Computed values

According to r²SCAN, Li2HfP2 [P-3m1] has an enthalpy of formation of -1.1 eV per atom.

At the r2SCAN+U level, Ag3Co2F7 [P1] shows a maximum on-site magnetic moment of 2.61 Bohr magnetons, a saturation magnetization of 0.00 T and an energy of the lowest non-ferromagnetic order relative to the ferromagnetic state of -10 meV per magnetic atom.

According to r²SCAN, Ra(PF6)2 [P-4m2] has a high-frequency dielectric constant ε_∞ (r2SCAN) of 1.83.

At the r²SCAN level, Y4Pd3 [C2/m] shows a magnetic moment per atom of 0.1 μB per atom.

According to PBEsol, on the structure from r2SCAN+U, potassium ferrite [Pna21] has a PBEsol high-frequency dielectric constant of 6.28.

At the PBE level, Be7Se2Br10 [P1] shows a calculated smallest direct gap of 4.84 eV.

At the PBE level, Zr2AgCd [Fm-3m] shows a mean atomic volume of 21 Å^3/atom.

At the r2SCAN+U level, ZnCoF5 [C2/c] shows a calculated band gap of 2.2 eV.

At the r²SCAN level, LaPt2Al3 [C2/m] shows an enthalpy of formation of -1.1 eV per atom.

At the r²SCAN level, U2Os2C [P4/mmm] (NSP calculation) shows a bulk modulus B_0 of 223 GPa.

According to r²SCAN, ZrMnSi [Pnma] has a magnetic moment per atom of 0.0 μB per atom.

At the r2SCAN+D4 level, LiH2PO4·H2O [P1] shows a density ρ of 2.08 g/cm^3 and a ΔE vs. competing phases of 37 meV atom⁻¹.

At the r²SCAN level, EuTa2B6 [Immm] shows a magnetic moment per atom of 0.0 μB per atom.

According to PBE, Ba2MnTaO6 [I4/mmm] has a mean atomic volume of 14 Å^3/atom.

According to PBE, Ni3Be5Si [P3m1] has a density ρ of 4.98 g/cm^3, a ΔE vs. competing phases of 50 meV atom⁻¹, a cohesive energy of 4.50 eV per atom and a density of states at the Fermi energy of 0.35 per eV per atom.

According to r²SCAN, Sn3As2 [R-3m] has an enthalpy of formation of 0.0 eV per atom.

According to r²SCAN, Lu2YB6 [P6/mmm] has a bulk modulus B_0 of 177 GPa.

According to r²SCAN, Pt3Sb [I4/mmm] has a mean atomic volume of 17 Å^3/atom.

At the r²SCAN level, barium carbonate [P41212] shows an enthalpy of formation of -2.4 eV per atom. In experiments on BaCO3 (Pnma), the formation enthalpy is -1213 kJ/mol (298 K).

According to r²SCAN, Lu3IrO6 [R-3] has a density ρ of 10.28 g/cm^3, a ΔE vs. competing phases of 72 meV atom⁻¹ and a cohesive energy of 6.75 eV per atom.

According to r²SCAN, calcium metaborate [P21/c] has a magnetic moment per atom of 0.0 μB per atom.

According to PBE, NaCuSe [P4/nmm] has an enthalpy of formation of -0.6 eV per atom.

According to r²SCAN, PrRhTe [I41md] has a density ρ of 8.41 g/cm^3, a ΔE vs. competing phases of 53 meV atom⁻¹ and a density of states at the Fermi energy of 0.40 per eV per atom.

At the r2SCAN+rVV10 level, PdICl [R-3] shows a mean atomic volume of 28 Å^3/atom.

At the r²SCAN level, CsRhO2 [C2/m] shows a maximum on-site magnetic moment of 0.48 Bohr magnetons and a saturation magnetization of 0.12 T.

At the r²SCAN level, Ta4CoBe [P4/mcc] shows an enthalpy of formation of -0.2 eV per atom.

According to r2SCAN+U, Ca2MnO3 [C2/m] has a maximum on-site magnetic moment of 4.34 Bohr magnetons, a saturation magnetization of 0.00 T and an energy of the lowest non-ferromagnetic order relative to the ferromagnetic state of -5 meV per magnetic atom.

According to r²SCAN, Mg4Nb2O9 [P-3c1] has a density ρ of 4.39 g/cm^3, a ΔE vs. competing phases of -16 meV atom⁻¹ and a cohesive energy of 6.02 eV per atom.

At the r2SCAN+rVV10 level, NaAuSb [P63mc] shows a density ρ of 8.51 g/cm^3, a ΔE vs. competing phases of 58 meV atom⁻¹, a cohesive energy of 2.92 eV per atom and a density of states at the Fermi energy of 0.45 per eV per atom.

According to HSE06, Ca2CdSnS4 [I4/mmm] has a calculated band gap of 0.0 eV.

At the PBE level, Hf2Pd2In [P4/mbm] shows a mean atomic volume of 19 Å^3/atom.

At the r²SCAN level, Au2MnAl [Fm-3m] shows a mean atomic volume of 16 Å^3/atom.